First-principles data

We ran DFT-r2SCAN on the chromium interstitial (Cr$_\text{i}$) in orthorhombic rhodium monosilicide (space group Pnma) and found that its net Bader charge of chromium is 0.60 e, its atomic magnetic moment of chromium is 2.15 μB, its V$_{rel}$ is 17.4 Å³, its d$_{min}$(Cr-Si) is 2.23 angstrom and its d$_{min}$(Cr-Rh) is 2.46 angstrom.